Simulation summary

Within r2SCAN+rVV10, the (10-11) hexagonal MgB2 surface (8.5 Å film) is found to have a D(E) averaged from about 0.2 eV below to about 0.2 eV above E_F of 0.236 states/eV per atom.
Within DFT-HSE06, cubic Al2Hf6N (No. 225) is found to have a D(E) averaged from about 0.2 eV below to about 0.2 eV above E_F of 0.719 states/eV per atom.
Within DFT-r2SCAN, the (11-20) surface of RuRh2Pd (R-3m) (8.0 Å film) is found to have a D(E) averaged from about 0.2 eV below to about 0.2 eV above E_F of 1.275 states/eV per atom.
The (10-11) surface of Ni2AuIn4 (R-3m) (7.2 Å film) was studied in DFT-PBEsol, where its D(E) averaged from about 0.2 eV below to about 0.2 eV above E_F equals 0.585 states/eV per atom.